Calculated properties

When V_Rh× in rhombohedral intermetallic Hf₂Ti₃Rh (R3̄m, rhombohedral) (24-atom simulation cell) is calculated with r2SCAN, the mean outward displacement of first-shell atoms from the defect site is -0.448 Å and the displacement d_max of the most displaced host atom is 0.533 Å.